Q: What does r²SCAN on r²SCAN+rVV10 geometries give for a freestanding (111)-oriented monoclinic HfO₂ (P21/c) thin film with a thickness of 6 cation layers (bare, doped with 1 Al for Hf and 1 interstitial H per 49 Å² cell, dopants in the second cation layer) (remark: not checked against measurements)?
A: The solution energy (taking up corundum and H2O and giving off monoclinic HfO2) is 0.839 eV per Al and the change on doping in the vacuum-level step (face near the dopants minus far face) is -0.01 eV.